Simulation summary

[r2SCAN+rVV10] Ru(0001) (clean surface), reaction Hf(NO3)4 → HfN4O12* (with its ring open) at a full inhibitor layer of acetic acid (bound by AcOH → C2H3O2* + ½ H2; 7.6 per nm²), simulation cell cross-section 1.57 nm² (remark: an inhibitor lifts off the surface, over an unknown barrier; includes a rearrangement of the surface; the inhibitors move aside, over an unknown barrier): TS bond length of the reacting N–O pair = 1.67 Å, TS bond length of the reacting N–Ru pair = 2.50 Å, TS bond length of the reacting O–Ru pair = 1.87 Å